reduced-density amorphous InGaZnO4 (ρ = 4.75 g cm⁻³), In atom (with a share of the trapped electrons; neighbours O at 2.13 and 2.19 Å; nearest metal Zn at 3.25 Å; 3.08 Å from the defect) at an O vacancy holding one H (charge -1; as H on metal; the missing O was bonded to 2 In and 1 Ga; nearest metals Ga at 1.9 Å, In at 2.0 Å, In at 3.1 Å, Zn at 3.1 Å and In at 3.8 Å); HSE06 on r²SCAN geometries (remark: such values missed their lab check, which had only other elements; a learned potential made the glass; it may ionize in a larger cell; metals trap two of the electrons, and in HSE06 such forms are almost never as stable as charge +1); QCC C_Q for In-115: 464 MHz; asymmetry η_Q of the quadrupole coupling tensor: 0.69